DFT results

Formula; Symmetry; System; Functional; Remark; Result
hydroxylated monoclinic HfO2(-111), with 2.3 terminal OH and 2.3 bridging OH per nm²; -; reaction O-H* + AlMe2(OiPr) → O-AlMe(OiPr)* + CH4 (first ligand exchange), 1.31 nm² cell; HSE06-D3(BJ)//r2SCAN+rVV10; not checked against measurements; "binding energy of the reactant to the surface (negative if bound) -3.39 eV; net energy change from isolated reactants to isolated products -4.31 eV; reaction energy from separated reactants to separated products at the most favorable site found -4.31 eV; energy of the adsorbed products relative to the separated reactants, prior to desorption -4.66 eV; gaseous product desorption energy 0.35 eV"
4H-SiC; P63mc, hexagonal; carbon–hydrogen complex (C_i–H_i), 4H polytype, charge 0, Cs symmetry, local vibrational mode: the 2nd highest of 7, a bend or wag of H across its bond to C; HSE06 at r2SCAN's lattice; -; harm. freq. 1475 cm-1